Simulation summary

Q: What does r2SCAN+rVV10 give for H2O adsorbed on a full inhibitor layer of bis(dimethylamino)dimethylsilane (bound by SiMe2(NMe2)2 + H* → SiC4H12N* + C2H7N; 1.8 per nm²) on a-Al₂O₃ with a surface OH coverage of 7.2 per nm² (1.11 nm² cell) (remark: one patch of a glass that a learned potential made; the slab has a lower form)?
A: The shortest distance from the molecule's O to the surface's Al is 2.19 Å, the shortest distance from the molecule's H to the surface's O is 1.67 Å, the elongation of the molecule's most stretched O-H bond on adsorption is 4 % and the net Bader charge of the adsorbed molecule is -0.05 e.